Simulation summary

Q: What does rev-vdW-DF2 give for Ir(hfac)(CO)₂* → Ir(CF₃C(O)CC(CF₃)O)(CO)₂* + H* on Ir(111) with 11.2 Al atoms nm⁻² preadsorbed (1.61 nm² cell, hfac: hexafluoroacetylacetonate) (remark: this method missed its lab check on clean surfaces' barriers; the surface itself rearranges; the layer rearranges into a higher form than its reference, and a lower one may exist; the search may have missed a lower arrangement of the layer; only an estimate, as no saddle converged; it binds differently on the clean surface; further bonds break past the saddle)?
A: The energy of the transition state less that on the clean surface, both relative to the gas is -1.58 eV.

Q: What does rev-vdW-DF2 give for the reaction Ru(dmbd)(CO)3* + O* → Ru(CO)3* + CH3C(CH2)C(CH3)CH2O* on Ru(10-15) precovered with 5.9 O per nm² (1.69 nm² cell, dmbd: 2,3-dimethylbutadiene) (remark: this method missed its lab check on clean surfaces' barriers; the layer rearranges into a higher form than its reference, and a lower one may exist; the search may have missed a lower arrangement of the layer; the clean surface was searched harder than the layer; only an estimate, as no saddle converged; it binds differently on the clean surface; the clean surface's cell may differ in width)?
A: The energy of the transition state less that on the clean surface, both relative to the gas is 2.62 eV.

Task: estimate the r²SCAN+rVV10//rev-vdW-DF2 result for N₂O(ads) → NO(ads) + N(ads) on Mo(110) at a C₆H₆ precoverage of 1.7 nm⁻² (1.75 nm² cell) (remark: the same calculation in rev-vdW-DF2 missed its lab check on clean surfaces' barriers; the barrier may be too high, as the path starts above the reactants' lowest state; the layer rearranges into a higher form than its reference, and a lower one may exist; a lower path, on which other bonds change too, may exist; the clean surface's cell may differ in width; the clean surface's value is doubtful).
Answer: energy of the transition state less that on the clean surface, both relative to the gas 0.18 eV

Q: What does optB88-vdW//rev-vdW-DF2 give for the reaction Rh(EtCp)(chd)* → Rh(cyclo[CH2CHCHCHCHCH])(EtCp)* + H* on Rh(111) precovered with 7.6 O per nm² (1.57 nm² cell, chd: 1,3-cyclohexadiene) (remark: the same calculation in rev-vdW-DF2 missed its lab check on clean surfaces' barriers; the layer has a lower arrangement that the search missed; counts from the reactant's rearranged layer; the top may be too high, as its layer is in a higher form than the reactant's; the search may have missed a lower arrangement of the layer; it binds differently on the clean surface)?
A: The energy of the transition state less that on the clean surface, both relative to the gas is -0.42 eV.

Task: estimate the RPBE//rev-vdW-DF2 result for the reaction Si2Cl6* → 2 SiCl3* on Si-terminated CoSi2(111) precovered with 3.6 CO per nm² (1.12 nm² cell) (remark: only an estimate, as no saddle converged; the clean surface's value is doubtful).
Answer: energy of the transition state less that on the clean surface, both relative to the gas 0.13 eV

Task: estimate the optB88-vdW//rev-vdW-DF2 result for the reaction SiHCl3* → SiHCl2* + Cl* on Si-terminated TaSi2(10-12) precovered with 11.8 Si per nm² (1.53 nm² cell) (remark: the same calculation in rev-vdW-DF2 missed its lab check on clean surfaces' barriers; the clean surface's value is doubtful).
Answer: energy of the transition state less that on the clean surface, both relative to the gas -0.04 eV

Q: What does r²SCAN+rVV10//rev-vdW-DF2 give for the reaction Ni(CH2CHCH2)(Cp)* → Ni(CH2CHCH2)* + (Cp)* on Ni-terminated δ-Ni2Si(100) (axes b < a < c) precovered with 7.6 H per nm² (1.05 nm² cell) (remark: the same calculation in rev-vdW-DF2 missed its lab check on clean surfaces' barriers; the layer rearranges into a higher form than its reference, and a lower one may exist; it binds differently on the clean surface)?
A: The energy of the transition state less that on the clean surface, both relative to the gas is 1.17 eV.

Task: estimate the r²SCAN+rVV10//rev-vdW-DF2 result for the reaction Ni(dmap)2* → Ni(CH3N(CH3)CHCH(CH3)O)(dmap)* + H* on Ni/Si-terminated NiSi(111) precovered with 5.2 Cl per nm² (1.54 nm² cell, dmap: 1-dimethylamino-2-propoxide) (remark: the same calculation in rev-vdW-DF2 missed its lab check on clean surfaces' barriers; the layer rearranges into a higher form than its reference, and a lower one may exist; the search may have missed a lower arrangement of the layer; the clean surface was searched harder than the layer).
Answer: energy of the transition state less that on the clean surface, both relative to the gas 1.17 eV

Task: estimate the r²SCAN+rVV10//rev-vdW-DF2 result for the reaction SiH4* + Cl* → SiH3* + HCl* on Si-terminated Mo3Si(110) precovered with 8.9 Cl per nm² (1.35 nm² cell) (remark: the same calculation in rev-vdW-DF2 missed its lab check on clean surfaces' barriers; the layer rearranges into a higher form than its reference, and a lower one may exist; it binds differently on the clean surface).
Answer: energy of the transition state less that on the clean surface, both relative to the gas 3.22 eV

Task: estimate the optB88-vdW//rev-vdW-DF2 result for SiH₃N(CH₃)₂* → SiH₂N(CH₃)₂* + H* over Si-terminated NiSi₂(111) in the presence of 3.5 N(CH₃)₂ per nm² (1.15 nm² cell) (remark: the same calculation in rev-vdW-DF2 missed its lab check on clean surfaces' barriers; it binds differently on the clean surface).
Answer: energy of the transition state less that on the clean surface, both relative to the gas 0.90 eV

Task: estimate the rev-vdW-DF2 result for the reaction TiI4* → TiI3* + I* on Al-terminated γ-TiAl(110) precovered with 17.5 Al per nm² (1.37 nm² cell) (remark: this method missed its lab check on clean surfaces' barriers; it binds differently on the clean surface; DFT didn't follow the whole path; the clean surface's value is doubtful).
Answer: energy of the transition state less that on the clean surface, both relative to the gas -1.18 eV

Task: estimate the rev-vdW-DF2 result for Si₃H₈* dissociation to SiH₃SiHSiH₃* and H* on the Co/Si-terminated CoSi(100) surface at a preadsorbed PF₃ coverage of 4.3 nm⁻² (1.17 nm² cell) (remark: this method missed its lab check on clean surfaces' barriers; the clean surface's value is doubtful; further bonds break past the saddle).
Answer: energy of the transition state less that on the clean surface, both relative to the gas 3.28 eV